- LaAgAsF (P4/nmm): DFT (r2SCAN) bulk modulus divided by modulus of rigidity 2.00, longitudinal wave velocity 4.56 km/s, speed of sound (transverse waves) 2.50 km/s, v_m 2.79 km/s, Θ_D 310 K, minimum lattice thermal conductivity 0.74 W m-1 K-1
- La3Ti3O8Se2 (P21/m): r²SCAN+U bulk modulus divided by modulus of rigidity 2.19, longitudinal wave velocity 5.63 km/s, speed of sound (transverse waves) 3.00 km/s, v_m 3.35 km/s, Θ_D 397 K, minimum lattice thermal conductivity 1.0 W m-1 K-1
- hexagonal Rh6Sn4B (#194): DFT (r2SCAN) (remark: metallic, and in good metals electrons carry most of the heat) bulk modulus divided by modulus of rigidity 2.12, longitudinal wave velocity 5.21 km/s, speed of sound (transverse waves) 2.80 km/s, v_m 3.13 km/s, Θ_D 362 K, minimum lattice thermal conductivity 0.91 W m-1 K-1
- trigonal Sr3Fe2IrO9 (#164): r²SCAN+U bulk modulus divided by modulus of rigidity 1.98, longitudinal wave velocity 6.40 km/s, speed of sound (transverse waves) 3.52 km/s, v_m 3.92 km/s, Θ_D 506 K, minimum lattice thermal conductivity 1.4 W m-1 K-1
- YHf2Co3 (P4/mmm): DFT (r2SCAN) (remark: metallic, and in good metals electrons carry most of the heat) bulk modulus divided by modulus of rigidity 1.70, longitudinal wave velocity 4.69 km/s, speed of sound (transverse waves) 2.69 km/s, v_m 2.99 km/s, Θ_D 347 K, minimum lattice thermal conductivity 0.85 W m-1 K-1
- tetragonal LiPaAsN (#129): DFT (r2SCAN) bulk modulus divided by modulus of rigidity 1.40, longitudinal wave velocity 4.77 km/s, speed of sound (transverse waves) 2.89 km/s, v_m 3.19 km/s, Θ_D 373 K, minimum lattice thermal conductivity 0.90 W m-1 K-1
- tetragonal Zr4Rh3Ir (#139): DFT (r2SCAN) (remark: metallic, and in good metals electrons carry most of the heat) bulk modulus divided by modulus of rigidity 5.93, longitudinal wave velocity 4.55 km/s, speed of sound (transverse waves) 1.69 km/s, v_m 1.92 km/s, Θ_D 219 K, minimum lattice thermal conductivity 0.65 W m-1 K-1
- rhombohedral YPdCuZn (#160): DFT (r2SCAN) (remark: metallic, and in good metals electrons carry most of the heat) bulk modulus divided by modulus of rigidity 2.65, longitudinal wave velocity 4.22 km/s, speed of sound (transverse waves) 2.12 km/s, v_m 2.37 km/s, Θ_D 269 K, minimum lattice thermal conductivity 0.68 W m-1 K-1
- hexagonal Sr5V3O12Cl (strontium chlorovanadate) (#176): DFT (r2SCAN) bulk modulus divided by modulus of rigidity 1.92, longitudinal wave velocity 5.06 km/s, speed of sound (transverse waves) 2.81 km/s, v_m 3.13 km/s, Θ_D 372 K, minimum lattice thermal conductivity 0.95 W m-1 K-1
- orthorhombic ZrTaRu (#63): DFT (r2SCAN) (remark: metallic, and in good metals electrons carry most of the heat) bulk modulus divided by modulus of rigidity 2.17, longitudinal wave velocity 5.18 km/s, speed of sound (transverse waves) 2.77 km/s, v_m 3.09 km/s, Θ_D 354 K, minimum lattice thermal conductivity 0.88 W m-1 K-1
- Ga-jadeite (NaGaSi2O6): DFT (r2SCAN) bulk modulus divided by modulus of rigidity 1.74, longitudinal wave velocity 7.67 km/s, speed of sound (transverse waves) 4.38 km/s, v_m 4.87 km/s, Θ_D 663 K, minimum lattice thermal conductivity 1.9 W m-1 K-1
- monoclinic K2C2O4·H2O (#15): DFT (r2SCAN) bulk modulus divided by modulus of rigidity 2.34, longitudinal wave velocity 4.36 km/s, speed of sound (transverse waves) 2.28 km/s, v_m 2.55 km/s, Θ_D 325 K, minimum lattice thermal conductivity 0.91 W m-1 K-1
- tetragonal CaCu2SiS4 (#121): DFT (r2SCAN) bulk modulus divided by modulus of rigidity 3.89, longitudinal wave velocity 5.11 km/s, speed of sound (transverse waves) 2.24 km/s, v_m 2.52 km/s, Θ_D 279 K, minimum lattice thermal conductivity 0.73 W m-1 K-1
- monoclinic HfTi6Mn2 (#12): DFT (r2SCAN) (remark: metallic, and in good metals electrons carry most of the heat) bulk modulus divided by modulus of rigidity 2.17, longitudinal wave velocity 5.72 km/s, speed of sound (transverse waves) 3.05 km/s, v_m 3.41 km/s, Θ_D 403 K, minimum lattice thermal conductivity 1.0 W m-1 K-1
- rhombohedral Bi3InSe6 (#160): r²SCAN+rVV10 bulk modulus divided by modulus of rigidity 2.19, longitudinal wave velocity 2.77 km/s, speed of sound (transverse waves) 1.48 km/s, v_m 1.65 km/s, Θ_D 161 K, minimum lattice thermal conductivity 0.34 W m-1 K-1
- tetragonal MgTi2CoIr2Ga2 (#115): DFT (r2SCAN) (remark: metallic, and in good metals electrons carry most of the heat) bulk modulus divided by modulus of rigidity 2.41, longitudinal wave velocity 5.20 km/s, speed of sound (transverse waves) 2.69 km/s, v_m 3.01 km/s, Θ_D 369 K, minimum lattice thermal conductivity 1.0 W m-1 K-1
- C4H12Cl4Se2Te (P21/c): r²SCAN+rVV10 bulk modulus divided by modulus of rigidity 2.24, longitudinal wave velocity 2.72 km/s, speed of sound (transverse waves) 1.44 km/s, v_m 1.61 km/s, Θ_D 199 K, minimum lattice thermal conductivity 0.54 W m-1 K-1
- monoclinic Ge2SiAs3 (#12): r²SCAN+rVV10 bulk modulus divided by modulus of rigidity 1.37, longitudinal wave velocity 3.73 km/s, speed of sound (transverse waves) 2.27 km/s, v_m 2.50 km/s, Θ_D 261 K, minimum lattice thermal conductivity 0.56 W m-1 K-1
- orthorhombic Sr2Pt5Ga4 (#69): DFT (r2SCAN) (remark: metallic, and in good metals electrons carry most of the heat) bulk modulus divided by modulus of rigidity 2.15, longitudinal wave velocity 4.05 km/s, speed of sound (transverse waves) 2.17 km/s, v_m 2.42 km/s, Θ_D 267 K, minimum lattice thermal conductivity 0.64 W m-1 K-1
- La2Pd3AgZn4 (P-4m2): DFT (r2SCAN) (remark: metallic, and in good metals electrons carry most of the heat) bulk modulus divided by modulus of rigidity 6.31, longitudinal wave velocity 3.71 km/s, speed of sound (transverse waves) 1.34 km/s, v_m 1.52 km/s, Θ_D 168 K, minimum lattice thermal conductivity 0.49 W m-1 K-1
- C12H19NO3 (P1): r²SCAN+rVV10 bulk modulus divided by modulus of rigidity 3.44, longitudinal wave velocity 3.48 km/s, speed of sound (transverse waves) 1.59 km/s, v_m 1.79 km/s, Θ_D 262 K, minimum lattice thermal conductivity 0.89 W m-1 K-1
- Na3POS3 (Cmc21): DFT (r2SCAN) bulk modulus divided by modulus of rigidity 2.04, longitudinal wave velocity 4.77 km/s, speed of sound (transverse waves) 2.60 km/s, v_m 2.90 km/s, Θ_D 317 K, minimum lattice thermal conductivity 0.75 W m-1 K-1
- Mg3Pd2Ga2 (R-3m): DFT (r2SCAN) (remark: metallic, and in good metals electrons carry most of the heat) bulk modulus divided by modulus of rigidity 2.06, longitudinal wave velocity 4.94 km/s, speed of sound (transverse waves) 2.68 km/s, v_m 2.99 km/s, Θ_D 346 K, minimum lattice thermal conductivity 0.86 W m-1 K-1
- tetragonal Sc2HfPt9 (#123): DFT (r2SCAN) (remark: metallic, and in good metals electrons carry most of the heat) bulk modulus divided by modulus of rigidity 2.24, longitudinal wave velocity 4.54 km/s, speed of sound (transverse waves) 2.40 km/s, v_m 2.68 km/s, Θ_D 318 K, minimum lattice thermal conductivity 0.82 W m-1 K-1
- monoclinic C2H8Cl5Hg2N (#14): r²SCAN+rVV10 bulk modulus divided by modulus of rigidity 2.51, longitudinal wave velocity 2.36 km/s, speed of sound (transverse waves) 1.20 km/s, v_m 1.35 km/s, Θ_D 162 K, minimum lattice thermal conductivity 0.43 W m-1 K-1
- Pt9Ga2Sb (P4/mmm): DFT (r2SCAN) (remark: metallic, and in good metals electrons carry most of the heat) bulk modulus divided by modulus of rigidity 3.49, longitudinal wave velocity 4.19 km/s, speed of sound (transverse waves) 1.91 km/s, v_m 2.15 km/s, Θ_D 257 K, minimum lattice thermal conductivity 0.72 W m-1 K-1
- AgCd2GaS4 (I-42m): DFT (r2SCAN) bulk modulus divided by modulus of rigidity 3.39, longitudinal wave velocity 4.34 km/s, speed of sound (transverse waves) 2.00 km/s, v_m 2.25 km/s, Θ_D 234 K, minimum lattice thermal conductivity 0.57 W m-1 K-1
- rhombohedral SrPd3 (#166): DFT (r2SCAN) (remark: metallic, and in good metals electrons carry most of the heat) bulk modulus divided by modulus of rigidity 2.83, longitudinal wave velocity 4.18 km/s, speed of sound (transverse waves) 2.05 km/s, v_m 2.30 km/s, Θ_D 255 K, minimum lattice thermal conductivity 0.64 W m-1 K-1
- orthorhombic Zr2PdN (#63): DFT (r2SCAN) (remark: metallic, and in good metals electrons carry most of the heat) bulk modulus divided by modulus of rigidity 2.95, longitudinal wave velocity 5.72 km/s, speed of sound (transverse waves) 2.76 km/s, v_m 3.11 km/s, Θ_D 371 K, minimum lattice thermal conductivity 1.0 W m-1 K-1
- cubic HoB6 (holmium hexaboride) (#221): DFT (r2SCAN) (remark: metallic, and in good metals electrons carry most of the heat) bulk modulus divided by modulus of rigidity 2.24, longitudinal wave velocity 7.19 km/s, speed of sound (transverse waves) 3.80 km/s, v_m 4.25 km/s, Θ_D 594 K, minimum lattice thermal conductivity 1.8 W m-1 K-1
- Rb2Hg(CN)4 (Fd-3m): r²SCAN+rVV10 bulk modulus divided by modulus of rigidity 7.89, longitudinal wave velocity 2.69 km/s, speed of sound (transverse waves) 0.88 km/s, v_m 1.01 km/s, Θ_D 102 K, minimum lattice thermal conductivity 0.29 W m-1 K-1
- tetragonal Ca4AuSn3 (#123): DFT (r2SCAN) (remark: metallic, and in good metals electrons carry most of the heat) bulk modulus divided by modulus of rigidity 1.74, longitudinal wave velocity 3.83 km/s, speed of sound (transverse waves) 2.18 km/s, v_m 2.43 km/s, Θ_D 241 K, minimum lattice thermal conductivity 0.51 W m-1 K-1